Simulation summary

[B1WC] GaAgSO [P1], P1-type order, 60% pairs of dissimilar atoms (remark: doubtful: it includes the strain energy of another functional's geometry): configurational energy (I212121 ordering taken as zero) = 2.186 meV per atom